LiCuCdGeS₄ [Pna2₁] by DFT-r2SCAN -> modulus of rigidity 22 GPa, E-modulus 59 GPa
BiZn₆IO₈F₈ [P2/m] by r2SCAN+rVV10 -> modulus of rigidity 50 GPa, E-modulus 134 GPa
Na₂BaNiAl₂₀TiO₃₅ [P1̄] by DFT-r2SCAN -> modulus of rigidity 93 GPa, E-modulus 236 GPa
LiTiV₂N₄ [Cmmm] by DFT-PBEsol -> modulus of rigidity 194 GPa, E-modulus 468 GPa